Computed values

With r²SCAN, we obtain for Hf$_2$V$_3$Ni (R-3m, rhombohedral) (remark: without LO-TO splitting) a highest phonon wavenumber at q = 0 (without LO–TO splitting) of 310 1/cm.

With GGA-PBEsol, we obtain for Sr2H2BrI (P4mm) (remark: doubtful) a CBM effective mass of 0.46 mₑ.

Calculations on Sc$_5$GaN$_6$ (Pmmm, orthorhombic) with SevenNet-0 (machine-learned potential) (remark: without LO-TO splitting) yield a highest phonon wavenumber at q = 0 (without LO–TO splitting) of 661 1/cm.

Calculations on Mg$_2$Cd$_2$STe$_3$ (Cm, monoclinic) with GGA-PBEsol (remark: without LO-TO splitting) yield a highest phonon wavenumber at q = 0 (without LO–TO splitting) of 288 1/cm.

Calculations on germanium disulfide (P4$_1$2$_1$2, tetragonal) with r²SCAN (remark: without LO-TO splitting) yield a highest phonon wavenumber at q = 0 (without LO–TO splitting) of 432 1/cm.

Calculations on Al2P2Se5S (Cm) with HSE06+D3(BJ) yield an enthalpy of mixing ΔH$_{mix}$ from the C2/m end members AlPSe$_3$ and AlPS$_3$ of 33.84 meV/atom.

With r²SCAN, we obtain for V2Al (Cmcm) (at 3 GPa) a longest center-to-vertex distance in the V coordination polyhedron of 3.143 Å and a volume change of -1.733 %.

Calculations on KYO2 (P63/mmc) with HSE yield a computed VBM–CBM gap of 5.67 eV.

Calculations on Li$_2$Ga$_2$STe$_3$ (C2, monoclinic) with GGA-PBEsol yield a static dielectric constant of 10.0.

Calculations on antifluorite lithium oxide (+2.4% biaxial strain in the (110) plane, other dimensions held) with r2SCAN-L (remark: doubtful: the result may have an error that comes from the set-up or the analysis) yield a mean in-plane normal stress in the tension-positive convention of 5.042 GPa.

Calculations on TiCoRhCu (F-43m) with MACE-MPA-0 (machine-learned potential) yield a formation energy per atom of -0.32 eV atom⁻¹.

Calculations on InBSb2 (P-4m2) (-1% uniaxial strain along [100]) with HSE12s yield an average volume per atom of 25.3 Å3/atom.